DFT results

formula; system; method; remark; ¹⁷O NMR quadrupolar coupling parameter C_Q [MHz]; asymmetry parameter η of the electric field gradient tensor
amorphous multicomponent oxide with In, Ga and Zn cations in a mole ratio of 2:1:2; "O atom (bonded to 1 In, 1 Ga and 1 Zn; 2.64 Å from the defect) at an O vacancy holding one H (charge -1; as H on metal; the missing O was bonded to 2 Ga and 1 Zn; nearest metals Zn at 1.7 Å, Ga at 1.8 Å, Ga at 2.6 Å, Zn at 2.9 Å and In at 3.2 Å)"; r2SCAN; "such values missed their lab check; a learned potential made the glass; it may ionize in a larger cell; metals trap two of the electrons, and in HSE06 such forms are almost never as stable as charge +1; includes a lasting rearrangement of the glass"; 4.92; 0.48